r2SCAN+rVV10 predicts that Sc₆As₅Se (C2/m) has a magnetic moment of 0.00 μB per atom.